DFT results

When Ba₂CoPtO₆ (#164) (double counting: following, kelvin: 600) is calculated with PBEsol+DMFT at 600 K, the proportion of states on the magnetic ions at that gap's poorer edge is 28 %.

When BaNiCo₃O₈ (#166) (double counting: following, kelvin: 600) is calculated with PBEsol+DMFT at 600 K, the proportion of states on the magnetic ions at that gap's poorer edge is 0.0 %.

We ran PBEsol+DMFT at 600 K on Na2FeO3 (C2/m) (double counting: following, kelvin: 600) and found that its proportion of states on the magnetic ions at that gap's poorer edge is 41 %.

When HgCr₂Se₄ (#227) (double counting: following, kelvin: 600) is calculated with PBEsol+DMFT at 600 K, the proportion of states on the magnetic ions at that gap's poorer edge is 40 %.

When TiOCl (#59) (double counting: following, kelvin: 600) is calculated with PBEsol+DMFT at 600 K, the proportion of states on the magnetic ions at that gap's poorer edge is 92 %.

When CsPdF4 (P4/mbm) (double counting: following, kelvin: 600) is calculated with PBEsol+DMFT at 600 K, the proportion of states on the magnetic ions at that gap's poorer edge is 78 %.

When CoIr2S4 (Fd-3m) (double counting: following, kelvin: 600) is calculated with PBEsol+DMFT at 600 K, the proportion of states on the magnetic ions at that gap's poorer edge is 25 %.

We ran PBEsol+DMFT at 600 K on MnVSe2 (P4/mmm) (double counting: following, kelvin: 600) and found that its proportion of states on the magnetic ions at that gap's poorer edge is 31 %.

We ran PBEsol+DMFT at 600 K on Ba₄Fe₃TiO₁₂ (#204) (double counting: following, kelvin: 600) and found that its proportion of states on the magnetic ions at that gap's poorer edge is 48 %.

When TlVCl₃ (#194) (double counting: following, kelvin: 600) is calculated with PBEsol+DMFT at 600 K, the proportion of states on the magnetic ions at that gap's poorer edge is 68 %.

When Cs2CrO3 (Cmcm) (double counting: following, kelvin: 600) is calculated with PBEsol+DMFT at 600 K, the proportion of states on the magnetic ions at that gap's poorer edge is 66 %.

We ran PBEsol+DMFT at 600 K on Ba₂NiTeO₆ (#166) and found that its proportion of states on the magnetic ions at that gap's poorer edge is 9 %.

When NiO(OH) (#8) (double counting: following, kelvin: 600) is calculated with PBEsol+DMFT at 600 K, the proportion of states on the magnetic ions at that gap's poorer edge is 0.0 %.

When CrThO₄ (#141) (double counting: following, kelvin: 600) is calculated with PBEsol+DMFT at 600 K, the proportion of states on the magnetic ions at that gap's poorer edge is 68 %.

When Sr₂FeO₄ (#64) (double counting: following, kelvin: 600) is calculated with PBEsol+DMFT at 600 K, the proportion of states on the magnetic ions at that gap's poorer edge is 0.0 %.

When Li₃Ni₄SbO₈ (#12) is calculated with PBEsol+DMFT at 600 K, the proportion of states on the magnetic ions at that gap's poorer edge is 0.0 %.

When Ba2Mn3Sb2O2 (I4/mmm) (double counting: following, kelvin: 600) is calculated with PBEsol+DMFT at 600 K, the proportion of states on the magnetic ions at that gap's poorer edge is 19 %.

When Ca2FeSeCl4 (P-1) (double counting: following, kelvin: 600) is calculated with PBEsol+DMFT at 600 K, the proportion of states on the magnetic ions at that gap's poorer edge is 87 %.

When Cd2FeO4 (Pbam) (double counting: following, kelvin: 600) is calculated with PBEsol+DMFT at 600 K, the proportion of states on the magnetic ions at that gap's poorer edge is 0.0 %.

When AlCrV₂O₆ (#146) (double counting: following, kelvin: 600) is calculated with PBEsol+DMFT at 600 K, the proportion of states on the magnetic ions at that gap's poorer edge is 75 %.

When Y₂CuO₄ (#64) (double counting: following, kelvin: 600) is calculated with PBEsol+DMFT at 600 K, the proportion of states on the magnetic ions at that gap's poorer edge is 64 %.

We ran PBEsol+DMFT at 600 K on Sr2FeRuO6 (P-1) (double counting: following, kelvin: 600) and found that its proportion of states on the magnetic ions at that gap's poorer edge is 9 %.

We ran PBEsol+DMFT at 600 K on Sr₄Fe₃ZrO₁₂ (#148) and found that its proportion of states on the magnetic ions at that gap's poorer edge is 0.0 %.

We ran PBEsol+DMFT at 600 K on Ca3Cu2O4Cl2 (I4/mmm) (double counting: following, kelvin: 600) and found that its proportion of states on the magnetic ions at that gap's poorer edge is 62 %.